First-principles data

orthorhombic O3PbSn (Amm2, no. 38) by DFT-PBE => lattice parameter a 4.130 Å, cell parameter along the b axis 5.868 Å, cell length c 5.928 Å, density 8.643 g/cm3, mean distance to the closest neighbouring atom 2.128 Å; vs observed: O3PbSn (phase not stated): density = 8.1 g/cm³